When the gas-phase reaction B(CH3)3 + CH3SH → B(CH3)2(SCH3) + CH4 is calculated with ωB97X-D3(BJ), the S(TS) − S(separated reactants) at 298 K and 1 bar on the singlet spin surface is -180.8 J/(mol K) and the vibrational zero-point component of Δ‡H on the singlet PES referenced to the separated reactants is 7.3 kJ mol⁻¹. When the gas-phase oxidative addition of HBr to Rh(acac) to give RhH(acac)Br (acac: acetylacetonate) is calculated with ωB97X-D3(BJ) (remark: a ground state's spin is unsure), the entropy change from separated reactants to the triplet-path TS at 298 K and 1 bar is -115.5 J/(mol K) and the ZPE term in the triplet-channel enthalpy barrier referenced to infinitely separated reactants is 0.3 kJ mol⁻¹. We ran PBE0-D3(BJ) on the gas-phase reaction TiCl3(NMe2) → TiHCl3 + MeN=CH2 (remark: not checked against measurements; the saddle lies below the separated products) and found that its Δ‡S (one step, 298 K, 1 bar) is -1 J/(mol K). When the formation of CpNiH and Si(CH2CHCH2)(CH3)3 from CpNi(allyl) and SiH(CH3)3 by gas-phase ligand exchange is calculated with ωB97X-D3(BJ), the entropy change from separated reactants to the triplet-path TS at 298 K and 1 bar is -172.9 J/(mol K) and the ZPE term in the triplet-channel enthalpy barrier referenced to infinitely separated reactants is 1.8 kJ mol⁻¹. When the gas-phase ligand exchange Si(CH3)3(OCH3) + Al(CH3)3 → Si(CH3)4 + Al(CH3O)(CH3)2 is calculated with ωB97X-D3(BJ), the S(TS) − S(separated reactants) at 298 K and 1 bar on the singlet spin surface is -211.7 J/(mol K) and the vibrational zero-point component of Δ‡H on the singlet PES referenced to the separated reactants is 12.0 kJ mol⁻¹. When the gas-phase protolysis Ru(Me-amd)2(CO)2 + HCOOH → Ru(Me-amd)(HCOO)(CO)2 + HMe-amd (HMe-amd: N,N'-dimethylacetamidine, Me-amd: N,N'-dimethylacetamidinate) is calculated with ωB97X-D3(BJ), the S(TS) − S(separated reactants) at 298 K and 1 bar on the singlet spin surface is -195.3 J/(mol K) and the vibrational zero-point component of Δ‡H on the singlet PES referenced to the separated reactants is 4.3 kJ mol⁻¹. We ran ωB97X-D3(BJ) on the gas-phase oxidative addition Rh(Me-amd)(CO) + HF → RhH(Me-amd)F(CO) (Me-amd: N,N'-dimethylacetamidinate) and found that its S(TS) − S(separated reactants) at 298 K and 1 bar on the singlet spin surface is -146.2 J/(mol K) and its vibrational zero-point component of Δ‡H on the singlet PES referenced to the separated reactants is -1.8 kJ mol⁻¹. When the gas-phase oxygen transfer Rh(acac)(cod) + N2O → RhO(acac)(cod) + N2 (acac: acetylacetonate, cod: 1,5-cyclooctadiene) is calculated with ωB97X-D3(BJ), the entropy change from separated reactants to the triplet-path TS at 298 K and 1 bar is -133.3 J/(mol K) and the ZPE term in the triplet-channel enthalpy barrier referenced to infinitely separated reactants is -6.7 kJ mol⁻¹. We ran ωB97X-D3(BJ) on the gas-phase ligand exchange PtH(CH3)2Cp + BH3 → PtH2(CH3)Cp + BH2CH3 and found that its S(TS) − S(separated reactants) at 298 K and 1 bar on the singlet spin surface is -156.4 J/(mol K) and its vibrational zero-point component of Δ‡H on the singlet PES referenced to the separated reactants is 9.7 kJ mol⁻¹. When the protolysis reaction PtF6(g) + CH3C(O)OH(g) → Pt(CH3C(O)O)F5(g) + HF(g) is calculated with ωB97X-D3(BJ), the entropy change from separated reactants to the triplet-path TS at 298 K and 1 bar is -123.0 J/(mol K) and the ZPE term in the triplet-channel enthalpy barrier referenced to infinitely separated reactants is -8.9 kJ mol⁻¹. We ran ωB97X-D3(BJ) on the abstraction reaction IrCl(CO)3 + SiH3 → Ir(CO)3 + SiH3Cl in the gas phase and found that its activation entropy at 298 K and 1 bar relative to the separated reactants on the doublet surface is -159.0 J/(mol K) and its ΔZPVE from the separated reactants to the doublet TS is 8.7 kJ mol⁻¹. When Al(N(CH3)2)3 + NH2 → Al(CH3NCH2)(N(CH3)2)2 + NH3 (gas-phase abstraction) is calculated with ωB97X-D3(BJ), the activation entropy at 298 K and 1 bar relative to the separated reactants on the doublet surface is -137.7 J/(mol K) and the ΔZPVE from the separated reactants to the doublet TS is 0.3 kJ mol⁻¹.